Computed values

NiCu₄ (space group C2/m)
functional: PET-OMat-S (machine-learned potential)
polycrystalline shear modulus in the Voigt-Reuss-Hill approximation: 58.95 GPa
modulus of elasticity (Hill average): 157.1 GPa
νH: 0.332
polycrystalline P-wave velocity: 5.104 km s⁻¹
transverse elastic wave velocity in the polycrystal: 2.558 km s⁻¹
ΘD (elastic): 378.1 K

CsPbBr₂Cl (space group P4/mmm)
functional: PET-OMAD-S (machine-learned potential)
polycrystalline shear modulus in the Voigt-Reuss-Hill approximation: 7.69 GPa
modulus of elasticity (Hill average): 20.65 GPa
ω_max(Γ) of the simulation cell: 131.8 cm-1
νH: 0.343
polycrystalline P-wave velocity: 2.648 km s⁻¹
transverse elastic wave velocity in the polycrystal: 1.294 km s⁻¹

diamond-cubic germanium (space group Fd3̄m)
functional: r2SCAN
polycrystalline shear modulus in the Voigt-Reuss-Hill approximation: 54.63 GPa
modulus of elasticity (Hill average): 130.6 GPa
single-crystal elastic constant C11: 126.5 GPa
single-crystal elastic constant C12: 44.05 GPa
single-crystal elastic constant C44: 65.98 GPa
νH: 0.196
lab value: shear modulus 54.8 GPa, Young's modulus 132 GPa, C11 126 GPa (diamond structure, 298 K), C12 48.23 GPa (single crystal, 298 K), C44 67.7 GPa (diamond structure, 298 K), Poisson's ratio 0.28

HfSn₂S₆ (space group R3̄)
functional: PET-OMat-S+D3(BJ) (machine-learned potential)
polycrystalline shear modulus in the Voigt-Reuss-Hill approximation: 23.52 GPa
modulus of elasticity (Hill average): 59.26 GPa
single-crystal elastic constant C11: 122.5 GPa
single-crystal elastic constant C12: 38.22 GPa
single-crystal elastic constant C13: 15.55 GPa
single-crystal elastic constant C33: 43.08 GPa